First-principles data

The (001) surface of Pd8AuSn2 (space group Immm) (12.0 Å film) was studied in r2SCAN+rVV10, where its N(E) within ~0.2 eV of E_F equals 0.445 states/eV per atom.
A (001) slab of YNi4Sn6 (space group I-42m) (13.9 Å thick) was studied in r2SCAN, where its N(E) within ~0.2 eV of E_F equals 0.492 states/eV per atom.
The (001) surface of ZrAg4 (space group Immm) (14.5 Å film) was studied in SCAN+rVV10, where its N(E) within ~0.2 eV of E_F equals 0.429 states/eV per atom.
A (110) slab of Ta3W4Cr (space group P4/mmm) (6.7 Å thick) was studied in PBEsol, where its N(E) within ~0.2 eV of E_F equals 0.897 states/eV per atom.
Within HSE06, a (010) slab of tungsten diarsenide (space group C2/m) (4.9 Å thick) is found to have a N(E) within ~0.2 eV of E_F of 0.292 states/eV per atom.
A (010) slab of magnesium silicide (space group Pnma) (8.3 Å thick) was studied in PBEsol, where its N(E) within ~0.2 eV of E_F equals 0.119 states/eV per atom.
Within r2SCAN, a (100) slab of Y2Pd2Ga (space group P4/mbm) (11.2 Å thick) is found to have a N(E) within ~0.2 eV of E_F of 0.581 states/eV per atom.
Within HSE06, a (101) slab of Mn2AgAl3 (space group P4/mmm) (10.7 Å thick) is found to have a N(E) within ~0.2 eV of E_F of 0.304 states/eV per atom, a spin polarization around the Fermi energy of -20.23 % and a largest on-site spin moment of 4.190 μ_B.
Within PBEsol, a (010) film of CaY2Te3 (about 9 Å thick, with Mg for the outermost Ca) is found to have a N(E) within ~0.2 eV of E_F of 0.585 states/eV per atom.
A (11-20) slab of YHfP2 (space group R-3m) (5.7 Å thick) was studied in HISS+SOC, where its N(E) within ~0.2 eV of E_F equals 0.242 states/eV per atom.
Ag8In (space group I4/mmm) was studied in PBEsol, where its N(E) within ~0.2 eV of E_F equals 0.275 states/eV per atom.
Within LDA (VWN), a (10-11) slab of Fe2CoNi2 (space group R-3m) (8.5 Å thick) (remark: doubtful: the cells may differ in a second way, such as a distortion that only some of them made, so their differences needn't come from the stated change) is found to have a N(E) within ~0.2 eV of E_F of 1.119 states/eV per atom.
A (010) slab of TiNb2Mo6 (space group P-1) (13.3 Å thick) was studied in HISS, where its N(E) within ~0.2 eV of E_F equals 0.577 states/eV per atom.
PdCuSn (space group I4/mmm) was studied in HSEsol, where its N(E) within ~0.2 eV of E_F equals 0.296 states/eV per atom.
The (110) surface of CaSc4Zn5 (space group P4/mmm) (9.5 Å film) was studied in LDA, where its N(E) within ~0.2 eV of E_F equals 1.010 states/eV per atom.
ordered Ta0.5Nb0.5Mo (space group Cmm2) was studied in r2SCAN+SOC, where its N(E) within ~0.2 eV of E_F equals 0.680 states/eV per atom and its avg. Fermi velocity v_F equals 5.843 10⁵ m/s.
The (10-11) surface of RuPt (space group R-3m) (9.3 Å film) was studied in TM, where its N(E) within ~0.2 eV of E_F equals 1.129 states/eV per atom.
The (110) surface of AgAl3 (space group P4/nmm) (4.1 Å film) was studied in mBEEF, where its N(E) within ~0.2 eV of E_F equals 0.455 states/eV per atom.
Within PBEsol, a (110) slab of Fe6PtPdNi2 (space group P4mm) (5.6 Å thick) is found to have a N(E) within ~0.2 eV of E_F of 0.881 states/eV per atom and a largest on-site spin moment of 3.053 μ_B.
A (10-10) slab of WPt3 (space group P6_3/mmc) (9.5 Å thick) was studied in HSE06, where its N(E) within ~0.2 eV of E_F equals 0.422 states/eV per atom.
LaRh2P2 (space group I4/mmm) was studied in PBEsol, where its N(E) within ~0.2 eV of E_F equals 0.407 states/eV per atom, its G_VRH equals 79.57 GPa, its Hill-averaged Young's modulus equals 206.8 GPa, its elastic stiffness constant C11 equals 264.3 GPa, its elastic stiffness constant C12 equals 116.0 GPa and its elastic stiffness constant C13 equals 125.6 GPa.
PdNi4 (space group I4/mmm) was studied in r2SCAN, where its N(E) within ~0.2 eV of E_F equals 1.298 states/eV per atom, its spin polarization around the Fermi energy equals -76.71 %, its G_VRH equals 90.15 GPa, its Hill-averaged Young's modulus equals 236.1 GPa, its elastic stiffness constant C11 equals 336.5 GPa and its elastic stiffness constant C12 equals 122.2 GPa.
Within HSE06, La2Sc3 (space group R-3m) is found to have a N(E) within ~0.2 eV of E_F of 0.882 states/eV per atom.
Within PBEsol, a (110)-oriented film of Sr3MgIn2 (around 9 angstroms thick, outermost indium swapped out for tin) is found to have a N(E) within ~0.2 eV of E_F of 0.631 states/eV per atom.